First-principles data

According to SevenNet-0+D3(BJ) (machine-learned potential), MgInAlO4 (Imma) has a formation energy per atom of -2.5 eV per atom.